{"compound": "HfCo6Ge6", "space_group": "P6/mmm", "system": "+2% uniaxial strain along [11-20]", "method": "DFT-PBEsol", "calculated band gap Eg [eV]": 0.00}
{"compound": "monoclinic AlGa₅N₆", "space_group": "#8", "system": "under biaxial strain of +0.8% in the (001) plane", "method": "PET-OMAD-S (machine-learned potential)", "energy relative to the unstrained structure [meV/atom]": 1.495, "mean in-plane stress (negative in compression) [GPa]": 2.645}
{"compound": "LiNbO3", "space_group": "P21/c", "system": "+1% uniaxial strain along [010]", "method": "DFT-PBEsol", "remark": "doubtful", "hole effective mass (harmonic mean over directions) [mₑ]": 2.901}
{"compound": "PbCaHf2O6", "space_group": "P4/mmm", "method": "WC", "electron band mass [mₑ]": 0.63}
{"compound": "trigonal Mg₂O₃Zn", "space_group": "#164", "system": "under biaxial strain of +1% in the (112̄0) plane", "method": "HSE06@PBE", "calculated band gap Eg [eV]": 4.80}
{"compound": "BiSbO4", "space_group": "Cmmm", "system": "-0.8% biaxial strain in the (001) plane", "method": "DFT-PBEsol", "maximum first-shell bond length around bismuth [Å]": 2.369, "ε⊥ (normal to the (001) plane) [%]": 0.613}
{"compound": "monoclinic HTaV", "space_group": "#8", "system": "under biaxial strain of +1.5% in the (001) plane", "method": "DFT-PBE", "average DOS within approximately ±0.2 eV of the Fermi level [states/eV per atom]": 0.593, "average electron speed at the Fermi level [10⁵ m/s]": 4.681}
{"compound": "WSSe", "space_group": "R3m", "system": "at 3 GPa", "method": "GFN1-xTB (tight binding)", "volume [Å³ per atom]": 16.9}